## beta-tin silicon (I41/amd, no. 141)
DFT (LDA) results
electronic density of states near the Fermi level (within about 0.2 eV): 0.354 states/eV per atom
⟨vF⟩: 12.67 10⁵ m/s

## Ta2SiN (P4/mmm)
DFT (PBEsol) results
electronic density of states near the Fermi level (within about 0.2 eV): 0.511 states/eV per atom
⟨vF⟩: 6.478 10⁵ m/s